Calculated properties

We ran r²SCAN+rVV10//rev-vdW-DF2 on solid Os2(C5Me5)2H4 (molecular crystal, space group P2/c, Z = 2 in the primitive cell) (remark: the same calculation in rev-vdW-DF2 missed its lab check on differences between like compounds; melting and decomposition are ignored; a very soft mode may overstate the entropy and pressure) and found that its log₁₀[p_vap(25 °C)/Pa] is -6.8, its log₁₀[p_vap(125 °C)/Pa] is -0.6, its log₁₀[p_vap(175 °C)/Pa] is 1.5, its log₁₀[p_vap(225 °C)/Pa] is 3.1 and its sublimation temperature T_sub at a vapour pressure of 1 mmHg is 467 K.
We ran rev-vdW-DF2 on Ni dopant at the coincidence-site-lattice interface between Rh(111) and two stacked graphene sheets (one solute per 0.81 nm² of interface, 13:16 surface-cell match, rotation angle 13.9°, graphene under -1.6% and -1.6% in-plane strain) (remark: the same calculation in r2SCAN missed its lab check; an idealized interface, with no sites tried inside the graphene) and found that its change in ideal cleavage energy per impurity atom with the impurity staying on graphene (Rice–Wang, negative if weakening) is 3.28 eV.
When O_i near the Al2O3/In0.5Ga0.5As(001) interface with As termination (0.2 Å into the In0.5Ga0.5As from interface 1, the upper As-terminated (001) face of In0.5Ga0.5As against Al2O3, bonded to 1 Al + 1 As at charge +2, bonded to 1 Al + 1 As at charge 0) is calculated with HSE (remark: one site in one model), the integrated spin density in charge state +2 is 0.00 Bohr magnetons, the shortest bond length of the O atom, to Al, charge state +2 is 1.746 Å and the intrinsic atomic orbital charge, O atom, q = +2 is -0.84 e.
We ran r²SCAN + transition-state theory with r²SCAN vibrations on TiSi2 in Fddd (stoichiometric crystal, with a the shortest axis and c the longest) (remark: this method missed its lab check on diffusion in compounds; leaves out a mechanism that could be faster; a lower path may exist) and found that its pre-exponential factor of the net-transport (not tracer) diffusion coefficient of Ti along a is 2 cm²/s.
When an O atom (bonded to 3 Ga; 3.70 Å from the defect) at interstitial H (charge -1; as a hydroxyl; nearest metals Ga at 2.5 Å, Ga at 2.7 Å, In at 2.7 Å, In at 2.7 Å and Zn at 2.8 Å) in amorphous oxide with a metal composition of In:Ga:Zn = 1:4:1 is calculated with r²SCAN (remark: not checked against measurements; a learned potential made the glass; metals trap two of the electrons, and in HSE06 such forms are almost never as stable as charge +1; includes a lasting rearrangement of the glass; without the cell's charged background, about 0.2 eV higher per unit of positive charge; with the core hole its sign may differ), the initial-state O 1s core-level binding energy shift relative to the O average in the defect-free film is 0.15 eV and the initial-state chemical shift of the O 1s XPS binding energy from the same atom's defect-free value is 0.09 eV.
We ran r²SCAN+rVV10 on rescaled rev-vdW-DF2 geometries on F migration toward the Si/Ti-terminated (0001) face of Ti5Si3 from just beneath it (surface coverage of 4.2 F atoms per nm², 2 per supercell, most weakly adsorbed atom going from its most favorable site no deeper than 2.15 Å to its most favorable surface site, the rest left on the surface) (remark: not checked against measurements; the slab may have a lower magnetic state; run without spin, though it may be magnetic; the saddle leads to a state with another adatom moved) and found that its zero-point-exclusive overall barrier height is 1.06 eV.
When the reaction Zr(MeCp)(CH3)* → Zr(MeCp)* + CH3* on Si-terminated ZrSi2(021) (axes c < a < b) is calculated with r²SCAN+rVV10//rev-vdW-DF2 (remark: the same calculation in rev-vdW-DF2 missed its lab check), the activation energy from the adsorbed reactant is 0.22 eV.
When the recoil ejection of GeCl from the surface of Cl-terminated Si0.5Ge0.5(100)-(2×1) (one Cl per dimer atom) (kick 50° from the outward normal at a random open azimuth to the group GeCl as a whole, which has 2 Ge-Ge and 1 Ge-Si bonds to the surface and whose Ge lies 2.05 Å below the highest atom, 1.22 nm² cell at 0 K, one trajectory after a recoil of 8.153 eV) is calculated with r²SCAN molecular dynamics, the ΔE_pot at 22.01 fs is 1.59 eV, the ΔE_pot at 48.74 fs is 3.81 eV, the ΔE_pot at 77.84 fs is 4.61 eV, the ΔE_pot at 111.41 fs is 4.76 eV, the ΔE_pot at 149.15 fs is 4.80 eV and the ΔE_pot at 180.83 fs is 5.07 eV.
When substitutional B on the Si site paired with a missing Si atom in 3C-CSi in F-43m (3C polytype, charge -1, spin 1, about Cs symmetry, nucleus: Si with 4 C at 1.84 to 1.90 Å, 1.84 Å from the atom with the most spin) is calculated with PBEsol on HSE06 geometries (remark: the ground state is unsure; may be spin-contaminated), the ∫(ρ↑ − ρ↓) dV over the atom's Voronoi cell is 0.010 electrons.
When substitutional Y on the Zr site paired with an interstitial F atom in monoclinic O2Zr (charge -2, atom: O with 2 Zr at 2.01 to 2.11 Å, 1 Y at 2.27 Å, 1 F at 2.35 Å and 1 O at 2.44 Å, 2.3 Å from the defect) is calculated with PBEsol ΔSCF on r²SCAN geometries (remark: such values missed their lab check), the ΔEB(O 1s) relative to the same site in the perfect lattice is -0.88 eV and the O 1s binding energy minus its site-averaged value in the defect-free lattice is -1.10 eV.
When heavily germanium-doped AlAs (F-43m, 1.4×10²¹ dopant atoms/cm³ on 6.25% of the arsenic sites) (without spin-orbit coupling, periodic arrangement of neutral dopant atoms, undoped bulk r2SCAN cell dimensions) is calculated with HSE06 on r²SCAN geometries (remark: not checked against measurements), the shift of the lowest VBM sublevel (doped − undoped) is -0.530 eV, the spectral weight (SW) of the lowest of the levels split from the top of the valence band is 16 %, the valence band edge shift due to doping (second split component from the bottom) is 0.293 eV and the second-lowest-sublevel spectral weight of the split valence band edge Ev is 83 %.
We ran r²SCAN on a Ga atom (bonded to 4 O at 1.87 to 1.94 Å) in gallium zinc oxide (amorphous, 2 Ga per 1 Zn) (quenched sample no. 6, free of defects) (remark: such values missed their lab check; a learned potential made the glass) and found that its ⁷¹Ga quadrupole coupling C_Q (eQV_zz/h) is 29.9 MHz and its asymmetry parameter η of the electric field gradient tensor is 0.41.